[r²SCAN] VRh2, (100) film, about 10 Å thick, with Pt for the outermost Rh: theoretical band gap Eg = 0.00 eV
[r2SCAN+D3(BJ)-ATM] ordered Mg0.4Cd0.2Zn0.4S(100) surface (I-4m2, tetragonal), 3.9 Å film: ionization potential = 6.31 eV
[HSEsol] TaNb11, (001) film, about 15 Å thick, with Cr for the outermost Nb: mean density of states in a window of roughly ±0.2 eV centred on EF = 0.874 states/eV per atom, degree of spin polarisation around EF = 6.31 %, largest local spin magnetic moment μ_spin = 3.441 Bohr magnetons
[r²SCAN] RuRhGa2 (P4/mmm, tetragonal), gold dopant on a rhodium site (AuRh), 1 in 8: lattice constant a = 4.228 Å, c lattice constant = 3.043 Å, average distance from the dopant site to its 8 nearest neighbors = 2.680 Å, relative change in mean atomic volume = 1.104 %